Calculated properties

At the r²SCAN level, TiVB3 in Cmcm shows a formation energy of -1.02 eV/atom.

At the r²SCAN level, the (10-11) facet of NiCuSb2 in P-3m1 (no spin) shows a surface energy of 0.80 J/m2.